[r²SCAN] Ir₇Rh₃ (space group C2/m, #12): interband ε2 (3 eV) = 17, interband ε2 (5 eV) = 4.5
[r²SCAN] PtZr₅ (space group Cmmm, #65): mean Bader charge (Zr) = 0.47 e, mean Bader charge (Pt) = -2.35 e
[r²SCAN] CaRu2O6 (space group Pnma): magnetic moment = 0.00 μB/atom
[r²SCAN+rVV10] C11H15N5S (space group P-1): electrons per atom (filled shells, S 3p) = 4.0, band centre from the valence band top (filled shells, S 3p) = -2.05 eV
[r²SCAN+rVV10] C₁₂H₁₉N₃O₂ (space group P1̄, #2): shear modulus = 7.3 GPa, Young's modulus = 18.1 GPa, Poisson ratio = 0.25, density = 1.35 g/cm³, hydrostatic bulk modulus = 11.0 GPa, universal anisotropy index = 1.9
[r²SCAN] Co₂Mg₃Nd₄ (space group P2/m, #10): elastic constant (C46) = -4.3 GPa
[HSE06] ScMnO₃ (space group P2₁/c, #14): calculated band gap = 2.45 eV
[r²SCAN] Ag₃Gd₃Ge₂Si (space group P6̄2m, #189), gadolinium-155 Mössbauer spectra: isomer shift against a source in SmPd3 (Gd) = 0.47 mm/s, field gradient's asymmetry (Gd) = 0.47
[r²SCAN] Mn₁₇Zr₂ (space group Cm, #8): volume = 15.4 Å³/atom
[r²SCAN] CrCuCaSe₃ (space group P2₁/m, #11): bulk modulus = 59 GPa
[r²SCAN+rVV10 shifted to the HSE06 gap] Ba₂TeS (space group P6₃/mmc, #194): refractive index at long wavelengths = 2.24, electronic permittivity = 5.02, refractive index at 589 nm = 2.40, birefringence at long wavelengths = 0.030, birefringence at 589 nm = 0.009, onset of direct absorption at 1 per μm = 2.70 eV
[r²SCAN] Ga₅RhTi (space group P4/mmm, #123): field gradient Vzz (Ti) = -2.32 ×10²¹ V/m², field gradient's asymmetry (Ti) = 0.00, quadrupole coupling size (Ti) = 13.8 MHz, highest NQR line (Ti) = 2.96 MHz, field gradient Vzz (Rh) = 0.79 ×10²¹ V/m², field gradient's asymmetry (Rh) = 0.00